Computed values

r2SCAN ΔSCF on r2SCAN+rVV10 geometries gives a surface Al atom (bonded to 9 Al, and to Mo of the adsorbate; level with the adsorbate-free surface's top heavy atom) beside the adsorbed product of the step MoOCl4 → MoOCl3* + Cl* on bare Al(111) (coverage 0.91 per nm²) (remark: its lab check passed, but had no case like this; the product may have lower forms) an Al 2p3/2 BE (vs. EF, one-point calibration to experiment) of 72.37 eV, an Al 2p3/2 binding energy shift relative to the substrate peak of -0.28 eV, an Al 2p3/2 XPS shift due to initial-state effects, measured from the substrate's own peak of -0.33 eV and a ΔBE_final(Al 2p3/2) vs. substrate peak of 0.05 eV. harmonic transition-state theory on r2SCAN+rVV10//rev-vdW-DF2 predicts that CH* → C* + H* on O-precovered Mo(110) (10.7 O atoms/nm²) (surface cell area 1.12 nm²) (remark: the same calculation in rev-vdW-DF2 missed its lab check on clean surfaces' barriers; the layer rearranges into a lower form than its reference; the layer has a lower arrangement that the search missed; the layer rearranges into a higher form than its reference, and a lower one may exist) has a common logarithm of the rate constant of the back reaction in s⁻¹ per site, at 300 °C and unit coverages of 3.2. optB88-vdW on rev-vdW-DF2 geometries gives an ordered monolayer of the thiol C6H6S (R-SH → RS* + ½ H2, R = phenyl) on (100) face of bare copper (grafting density 3.94 molecules/nm², 2 per simulation cell) (remark: not checked against measurements; noisy by about 0.05 eV) a work function of the bare surface of 4.84 eV. r2SCAN on r2SCAN+rVV10 geometries predicts that an N atom (bonded to 3 Si, and to Zn of the surface) of intact adsorbed trisilylamine on clean amorphous InGaZnO4 (adsorbed at a surface density of 0.86 × 10¹⁴ per cm²) (remark: one small patch, and a learned potential made the glass; at best metastable, as a reacted form is lower) has a net Bader charge of the nitrogen atom in the ground state of -2.18 e, a N Bader charge (core-hole state, incl. hole charge) of -1.69 e and a Bader electrons gained by the adsorbate upon core-hole creation (overestimates the charge transfer) of 0.27.